Simulation summary

KTaB2O6 (Pmn21)
functional: TASK
calculated difference between the minimum direct gap and the fundamental gap with the TASK functional: 0.20 eV

Zn4OS3 (P-43m)
functional: TASK
calculated difference between the minimum direct gap and the fundamental gap with the TASK functional: 0.00 eV

cubic spinel ZnIn2O4
functional: TASK
calculated difference between the minimum direct gap and the fundamental gap with the TASK functional: 0.03 eV

MgZn4S5 (P3m1)
functional: TASK
calculated difference between the minimum direct gap and the fundamental gap with the TASK functional: 0.00 eV

Ti3Sn7O20 (Cmmm)
functional: TASK
calculated difference between the minimum direct gap and the fundamental gap with the TASK functional: 0.00 eV

monoclinic wolframite ScNbO4
functional: TASK
calculated difference between the minimum direct gap and the fundamental gap with the TASK functional: 0.06 eV

orthorhombic SiP
functional: TASK
calculated difference between the minimum direct gap and the fundamental gap with the TASK functional: 0.11 eV

wurtzite MgTe (P63mc)
functional: TASK
calculated difference between the minimum direct gap and the fundamental gap with the TASK functional: 0.01 eV

SrCeO3 (Pnma)
functional: TASK
calculated difference between the minimum direct gap and the fundamental gap with the TASK functional: 0.00 eV

NbICl3 (Immm)
functional: TASK
calculated difference between the minimum direct gap and the fundamental gap with the TASK functional: 0.04 eV

LiBeAs (P4/nmm)
functional: TASK
calculated difference between the minimum direct gap and the fundamental gap with the TASK functional: 0.36 eV

Ba4Nb2WO12 (R3m)
functional: TASK
calculated difference between the minimum direct gap and the fundamental gap with the TASK functional: 0.00 eV